Task: estimate the RPBE result for interstitial O at the coincidence interface of tetragonal MoSi2(110) with Ta-terminated WC-type TaN(0001) (one solute atom per 0.71 nm², matched at 4:9 surface cells, rotated by 0.1°, TaN strained by 2.8% and 2.5%) (remark: not checked against measurements; an idealized interface, with no sites tried inside the TaN).
Answer: segregation energy from an interstitial site in bulk MoSi2 (negative if bound) (most stable site) -3.94 eV

Task: estimate the RPBE result for interstitial C at the coincidence interface of tetragonal MoSi2(110) with N-terminated wurtzite AlN(000-1) (Γ = 1/0.71 atoms/nm², 4:9 interface supercell, twisted by 0.1°, AlN lattice strained -2.8% and -3.1%) (remark: not checked against measurements; an idealized interface, with no sites tried inside the AlN).
Answer: segregation energy from an interstitial site in bulk MoSi2 (negative if bound) (most stable site) -3.18 eV

Q: What does RPBE+D4 give for interstitial B at the coincidence interface of tetragonal MoSi2(110) with two sheets of graphene (one solute in every 0.71 nm², 4:13 surface cells coincident, 13.9° twist, graphene lattice strained by 2.1% and 1.8%) (remark: not checked against measurements; an idealized interface, with no sites tried inside the graphene)?
A: The segregation energy from an interstitial site in bulk MoSi2 (negative if bound) (most stable site) is -1.68 eV.

Q: What does r²SCAN give for interstitial C at the coincidence interface of tetragonal MoSi2(110) with Ru(0001) (most favorable interstitial site, one solute per 1.24 nm² of interface, 7:19 coincidence of surface cells, twist angle 4.2°, in-plane strains of 1.6% and 1.3% in Ru) (remark: not checked against measurements; an idealized interface, with no sites tried inside the Ru)?
A: The segregation energy from an interstitial site in bulk MoSi2 (negative if bound) is -3.63 eV.

Task: estimate the RPBE result for interstitial B at the tetragonal MoSi2(110)/N-terminated TiN(111) interface (Γ = 1/0.71 atoms/nm², 4:9 interface supercell, twisted by 0.1°, TiN lattice strained 0.9% and 0.6%) (remark: not checked against measurements; an idealized interface, with no sites tried inside the TiN).
Answer: segregation energy from an interstitial site in bulk MoSi2 (negative if bound) (most stable site) -2.79 eV

Task: estimate the r²SCAN result for interstitial C at the coincidence interface of tetragonal MoSi2(110) with bcc Ta(110) (areal solute density 1/1.06 nm⁻², commensurate 3:7 surface cells, θ = 24.7°, ε(Ta) = 1.4%, -3.1%) (remark: not checked against measurements; an idealized interface, with no sites tried inside the Ta).
Answer: segregation energy from an interstitial site in bulk MoSi2 (negative if bound) (most stable site) -5.03 eV

Q: What does PBEsol give for interstitial B at the metastable form of the coincidence interface of tetragonal MoSi2(110) with O-terminated α-quartz SiO2(0001) (Γ = 1/1.59 atoms/nm², 9:7 interface supercell, twisted by 19°, SiO2 lattice strained 4.4% and 4%) (remark: not checked against measurements; an idealized interface, with no sites tried inside the SiO2; the partner has distorted; the clean interface may be only metastable)?
A: The segregation energy from an interstitial site in bulk MoSi2 (negative if bound) (most stable site) is -2.38 eV.

Q: What does r²SCAN give for interstitial H at the (112)[1-10] symmetric tilt grain boundary in C11b MoSi2 (one solute atom per 0.82 nm²) (remark: not checked against measurements)?
A: The segregation energy from an interstitial site in bulk MoSi2 (negative if bound) (most stable site) is -0.95 eV.